Simulation summary

Calculations on the band of the bend of OH bonded to Si (mixed with the Si-O stretch of OH bonded to Si; the 3rd highest in wavenumber of 3 such; 2 modes per cell) at the reacting site before the step O-H* + SiH3(NiPr2) → O-SiH3* + HNiPr2 on SiO2 (amorphous, surface OH: 4.1 nm⁻²) (cell area 1.5 nm²) with r2SCAN+rVV10 (remark: such values missed their lab check in r2SCAN+rVV10; one small patch, and a learned potential made the glass; less sure, as it couples to atoms that were held) yield a harmonic wavenumber of the band's lowest mode of 847 cm-1, a harmonic wavenumber of the band's highest mode of 875 cm-1, a harmonic wavenumber (as seen by a field normal to the surface) of 854 cm-1 and a harmonic wavenumber (as seen by a field parallel to the surface) of 861 cm-1.
With r2SCAN+rVV10, we obtain for the band of the bend of OH bonded to two Al (mixed with the bend of OH bonded to two Al and Hf; the 3rd highest in wavenumber of 4 such; 5 modes per cell) at the reacting site after the step O-H* + O-HfCl3* → (O)2HfCl2* + HCl (earlier: HfCl4 binds at O-H and loses Cl as HCl) on hydroxyl-terminated α-Al2O3(0001) (15.3 μ-OH/nm²) (cell area 1.4 nm²) (remark: such values missed their lab check in r2SCAN+rVV10; the product may have lower forms; less sure, as it couples to atoms that were held) a harmonic wavenumber of the band's lowest mode of 804 cm-1, a harmonic wavenumber of the band's highest mode of 858 cm-1, a harmonic wavenumber (as seen by a field normal to the surface) of 823 cm-1 and a harmonic wavenumber (as seen by a field parallel to the surface) of 829 cm-1.
Calculations on the band of the Ge-H stretch of GeH bonded to three Ge (2 modes per cell) at the reacting site after the step SiH2Cl2(g) → SiHCl2* + H* (at two bonded surface atoms (bare Ge and bare Ge)) on otherwise H-terminated Ge(110) (cell area 1.4 nm²) with r2SCAN+rVV10 (remark: the product may have lower forms) yield a harmonic wavenumber of the band's lowest mode of 2056 cm-1 and a harmonic wavenumber of the band's highest mode of 2068 cm-1.
Calculations on the band of the antisymmetric Mo-F stretch of F bonded to Mo (mixed with the motion of the slab's own bonds; the higher in wavenumber of 2 such; 2 modes per cell) at the reacting site after the step N-MoF5* + NH3 → N-MoF4(NH2)* + HF (earlier: MoF6 binds at N-H and loses F as HF; one surface proton had also moved) on (0001)-oriented β-Si3N4 with 6.0 NH2 and 6.0 NH surface species per nm² (cell area 1.5 nm²) with r2SCAN+rVV10 (remark: such values missed their lab check in r2SCAN+rVV10; the product may have lower forms; less sure, as it couples to atoms that were held) yield a harmonic wavenumber of the band's lowest mode of 539 cm-1, a harmonic wavenumber of the band's highest mode of 569 cm-1, a harmonic wavenumber (as seen by a field normal to the surface) of 539 cm-1 and a harmonic wavenumber (as seen by a field parallel to the surface) of 553 cm-1.